GeZrO₄ (Cmmm, No. 65) was studied in PW91, where its energy of formation equals -2.4 eV per atom. SnPbSe₂ (R3̄m, No. 166) (biaxially strained by -2.4% in the (101̄0) plane) was studied in PET-MAD-S 1.6 (machine-learned potential), where its volume equals 28 Å³ per atom. Measurements on unstrained LaCo5 (P6/mmm) find a saturation moment per atom of 1.21 μB. CaCu5-type LaCo₅ (biaxially strained by -1% in the (0001) plane) was studied in vdW-DF2, where its net moment equals 1.1 μB per atom. Ga₇AlN₈ (P3m1, No. 156) (biaxially strained by +2% in the (0001) plane) was studied in PBEsol, where its strain normal to the (0001) plane equals -0.966 %. GeCSi₁₀ (Cm, No. 8) (under +3.38% shear between [010] and [001]) was studied in r2SCANh, where its calculated band gap equals 0.5 eV. Within PBE+U, Rb4V2O5 (P21/c) is found to have a largest spin moment on one atom of 1.860 μB. CsRbSnI6 (F-43m) was studied in PBE, where its energy of formation equals -1.1 eV per atom. ZrTaTi₂Si₄ (Pmm2, No. 25) was studied in r2SCAN, where its density of states within about 0.2 eV of the Fermi level equals 0.503 states/eV per atom. AlB5N5P (Cm) (+0.75% shear strain between [100] and [010]) was studied in PET-MAD-S 1.6+D3(BJ) (machine-learned potential), where its energy relative to the unstrained cell equals 0.198 meV/atom and its shear stress equals 1.236 GPa. Within PBEsol, GeNiSi (F4̄3m, No. 216) (lattice parameters set to CoNiSi values) is found to have a net moment of 0.0 μB per atom. AlBNAs (P6̄m2, No. 187) was studied in LDA, where its energy of formation equals -0.3 eV per atom. Within PBEsol, Hf3Zr3O2 (C2) is found to have a calculated band gap of 0.0 eV. Experimentally, SnO2 (P42/mnm) has a formation enthalpy of -580.7 kJ/mol, or -2.006 eV/atom (tetragonal, 298 K). Within r2SCAN, rutile SnO₂ (P4₂/mnm, No. 136) (TiO2 (rutile) type input geometry) is found to have an energy of formation of -1.9 eV per atom. Ta₅TiC₆ (C2/m, No. 12) (biaxially strained by +1.5% in the (001) plane) was studied in r2SCAN, where its lattice constant a equals 16.58 Å, its lattice constant b equals 3.196 Å, its lattice constant c equals 5.407 Å, its density equals 12.63 g/cm³, its mean distance to the nearest neighbour equals 2.228 Å and its shortest distance from Ti to its first shell of neighbours equals 2.225 Å. Within optB88-vdW, Co3Au3Sn2 (R3m) (at 6 GPa) is found to have a density of states within about 0.2 eV of the Fermi level of 0.933 states/eV per atom, a spin polarisation near the Fermi level of -49.53 % and a largest spin moment on one atom of 1.426 μB. Within PBE+U, Cs₂InNiF₆ (Fm3̄m, No. 225) is found to have a net moment of 0.1 μB per atom.